First-principles data

r2SCAN run on tetragonal Ga2Pd7Zr (No. 139) finished: (ρλ)_max (worst transport axis) = 48.4 ×10⁻¹⁶ Ω m²
r2SCAN run on monoclinic BiTi3Hf (No. 12) finished: occupation n_5d per Hf atom = 3.1, mean energy of the filled hafnium 5d states measured from the Fermi level = -1.62 eV, occupation n_3d per Ti atom = 2.9, mean energy of the filled titanium 3d states measured from the Fermi level = -1.16 eV, occupation n_6s per Bi atom = 1.6, mean energy of the filled bismuth 6s states measured from the Fermi level = -11.67 eV
r2SCAN run on TaFe6Al5 (P2/m) finished: net spin moment = 0.00 Bohr magnetons per atom
r²SCAN shifted to the HSE06 gap run on orthorhombic Ba2RbSbO5 (No. 71) finished: real part of the refractive index for E ∥ a at 589 nm = 1.90, refractive index n along [010] at λ = 589 nm = 1.88, refractive index along the c axis at 589 nm = 1.92